At the r2SCAN+rVV10 level, NpPb2Tl3Se6 (space group C2/m) shows a shortest Np–Se distance of 2.76 Å, a shortest Pb–Se distance of 3.05 Å and a shortest Tl–Se distance of 3.19 Å.

At the r²SCAN level, V2La2N5 (space group P1) shows a shortest V–N distance of 1.71 Å and a shortest La–N distance of 2.46 Å.

At the r²SCAN level, AlAu4Ba2Si3 (space group P-4m2) shows a shortest Au–Al distance of 2.61 Å, a shortest Au–Si distance of 2.61 Å and a shortest Ba–Si distance of 3.43 Å.

According to r²SCAN, PbLiCsF6 (space group P312) has a shortest Li–F distance of 2.06 Å, a shortest Pb–F distance of 2.08 Å and a shortest Cs–F distance of 3.00 Å.

According to r²SCAN, GaCo2Sr (space group R-3m) has a shortest Co–Ga distance of 2.41 Å and a shortest Sr–Co distance of 2.90 Å.

At the r2SCAN+rVV10 level, ThNa2Rb2S4 (space group C2/m) shows a shortest Na–S distance of 2.65 Å, a shortest Th–S distance of 2.80 Å and a shortest Rb–S distance of 3.35 Å.

According to r²SCAN, ZnPtCo2Sc4 (space group R-3m) has a shortest Sc–Co distance of 2.79 Å, a shortest Sc–Pt distance of 2.79 Å and a shortest Sc–Zn distance of 2.80 Å.

At the r2SCAN+U level, MnSnO4 (space group I-4m2) shows a shortest Mn–O distance of 1.88 Å and a shortest Sn–O distance of 2.00 Å.

According to r2SCAN+rVV10, NpRb2Cl6 (space group Fm-3m) has a shortest Np–Cl distance of 2.59 Å and a shortest Rb–Cl distance of 3.63 Å.

According to r²SCAN, Ti2V3Co (space group R-3m) has a shortest V–Co distance of 2.44 Å and a shortest Ti–V distance of 2.85 Å.

At the r2SCAN+U level, LaNi2O4 (space group C2/c) shows a shortest Ni–O distance of 1.81 Å and a shortest La–O distance of 2.40 Å.

At the r2SCAN+rVV10 level, C32H34B2N4O4 (space group P-1) shows a shortest H–O distance of 0.98 Å, a shortest C–H distance of 1.08 Å, a shortest C–N distance of 1.33 Å, a shortest B–O distance of 1.36 Å and a shortest C–C distance of 1.36 Å.

According to r2SCAN+rVV10, MgSrSb2 (space group Pnma) has a shortest Mg–Sb distance of 2.87 Å, a shortest Sb–Sb distance of 2.95 Å and a shortest Sr–Sb distance of 3.39 Å.

At the r²SCAN level, Al2Cu3Ca2 (space group C2/m) shows a shortest Cu–Al distance of 2.46 Å and a shortest Ca–Cu distance of 2.96 Å.

At the r2SCAN+rVV10 level, C12H16CaN12O16Rb2 (space group C2/m) shows a shortest O–H distance of 0.98 Å, a shortest N–H distance of 1.03 Å, a shortest C–O distance of 1.22 Å, a shortest C–N distance of 1.35 Å, a shortest Ca–O distance of 2.36 Å and a shortest Rb–O distance of 2.90 Å.

At the r2SCAN+U level, V4HgO10 (space group C2/m) shows a shortest V–O distance of 1.59 Å and a shortest Hg–O distance of 2.12 Å.

According to r2SCAN+U, Na2PbCoO4 (space group I-4) has a shortest Co–O distance of 1.96 Å, a shortest Pb–O distance of 2.09 Å and a shortest Na–O distance of 2.31 Å.

At the r²SCAN level, Sn2Na2Ge2O7 (space group P-3) shows a shortest Ge–O distance of 1.75 Å, a shortest Sn–O distance of 2.10 Å and a shortest Na–O distance of 2.44 Å.

At the r²SCAN level, Ni9Y2Ca (space group R3m) shows a shortest Ni–Ni distance of 2.41 Å, a shortest Ca–Ni distance of 2.84 Å and a shortest Y–Ni distance of 2.84 Å.

At the r²SCAN level, Zn4Pd2Y (space group P42/mnm) shows a shortest Pd–Zn distance of 2.55 Å and a shortest Y–Pd distance of 2.93 Å.

According to r2SCAN+rVV10, AgNa3K4Cl8 (space group R-3m) has a shortest Ag–Cl distance of 2.82 Å, a shortest Na–Cl distance of 2.83 Å and a shortest K–Cl distance of 3.06 Å.

At the r2SCAN+U+rVV10 level, NH4CuPO4·H2O (space group P21/c) shows a shortest H–O distance of 0.99 Å, a shortest N–H distance of 1.03 Å, a shortest P–O distance of 1.53 Å and a shortest Cu–O distance of 1.93 Å.

According to r²SCAN, TiFeIrSn (space group F-43m) has a shortest Fe–Sn distance of 2.70 Å, a shortest Ti–Fe distance of 2.70 Å and a shortest Ti–Ir distance of 2.70 Å.

At the r2SCAN+rVV10 level, C14H10S5 (space group P-1) shows a shortest C–H distance of 1.08 Å, a shortest C–C distance of 1.35 Å and a shortest C–S distance of 1.72 Å.